With CCSD(T)//PBE0-D3(BJ), we obtain for the gas-phase reaction SiH3(OH) → SiH2(OH) + H a bond dissociation enthalpy, ΔH_298 of 388.6 kJ/mol.
Calculations on the Si-Si bond-breaking attack of HF2⁻(aq) on the Si(SiH3)2(OH)-SiH3 cluster model of silicon (3 extra explicit H2O, [etchant] = 1 M, associative pathway) with DLPNO-CCSD(T)/CBS//B3LYP-D4 plus ωB97M-V/SMD solvation (remark: this method missed its lab check) yield a relative Gibbs energy of the pre-reactive complex (25 °C, separated reactants as zero) of 19.5 kJ/mol, a ΔG‡(TS1) vs. separated reactants (Si–F formation, 25 °C) of 64.7 kJ/mol, a relative Gibbs energy of intermediate 1 (adduct, 25 °C, separated reactants = 0) of 46.5 kJ/mol, a free energy of intermediate 2, with the bond cleaved and a new group on the centre, relative to the isolated reactants at 25 °C of 75.6 kJ/mol, a Gibbs energy ΔG of transition state 3 (involving 2 hydrogen transfers) at 25 °C referenced to the reactants at infinite separation of 84.8 kJ/mol and a Gibbs free energy of the product complex relative to the separated reactants at 25 °C of -83.9 kJ/mol.
Calculations on a chlorine atom occupying a nitrogen lattice site in AlN (aluminum nitride) (charge +1, spin 1/2, about Cs symmetry, nucleus: Al with 4 N at 1.85 to 1.92 Å, 4.84 Å from the atom with the most spin) with r2SCAN on HSE06 geometries (remark: the isotropic part lacks core polarization) yield a ²⁷Al Fermi contact coupling A_iso of 24.2 MHz and a ²⁷Al anisotropic hyperfine constant b (A∥ = a + 2b) of 1.22 MHz.
Calculations on gaseous YI (name: yttrium monoiodide) with CCSD(T)//ωB97X-D3(BJ) (remark: not checked against measurements) yield an IE_v of 6.49 eV, an ionization energy (adiabatic) of 6.52 eV and an AEA of 0.82 eV.
With r2SCAN with semicore states, we obtain for an O atom (bonded to 2 In and 1 Ga at 1.86 to 2.10 Å) (the lower in coupling of 2 such) in underdense amorphous InGaZnO4 of density 5.53 g/cm³ (sample 7, generated by quenching, no defect introduced) (remark: such values missed their lab check; a learned potential made the glass) a ¹⁷O C_Q of 4.70 MHz.
With r2SCAN ΔSCF on r2SCAN+rVV10 geometries, we obtain for a surface Rh atom (bonded to 9 Rh, and to 2 C of the adsorbate; 0.2 Å above the adsorbate-free surface's top heavy atom; one of 3 alike) beside intact adsorbed benzene on clean Rh(111) (adsorbate coverage of 1.01 per nm²) (remark: its lab check passed, but had no case like this) a Rh 3d5/2 binding energy (referenced to the Fermi level, calibrated to one measured line) of 307.15 eV, a Rh 3d5/2 binding energy shift relative to the substrate peak of -0.07 eV, a Rh 3d5/2 initial-state shift vs. the substrate line of -0.32 eV and a final-state component of the Rh 3d5/2 CLS (referenced to the substrate line) of 0.25 eV.
With PBEsol, we obtain for ruthenium atoms randomly occupying copper lattice sites in Cu (copper) in Fm-3m (2.9 defects per 100 lattice sites) an RMS atomic displacement from lattice sites of 0.02 Å and a largest principal strain against the perfect crystal at equal volume (in any cell, uncertain by up to 2 points) of 0.9 %.
With r2SCAN-D4/SMD//B3LYP-D4, we obtain for the reaction in which peracetic acid oxidizes the Ge–Si bond of the SiGe model cluster Ge(OH)2F–SiH3 in water (multistep oxidation in 1 M etchant with 3 extra explicit solvent waters) (remark: this method missed its lab check) a relative Gibbs energy of the pre-reactive complex (25 °C, separated reactants as zero) of 14.1 kJ/mol, a ΔG(INT) vs. separated reactants (adduct, 25 °C) of 26.0 kJ/mol, a free energy of the second transition state (formation of the Si-O bond, cleavage of the Ge-Si and O-O bonds and hydrogen transfer) with respect to the isolated reactants at 25 °C of 64.9 kJ/mol and a Gibbs free energy of the product complex relative to the separated reactants at 25 °C of -416.2 kJ/mol.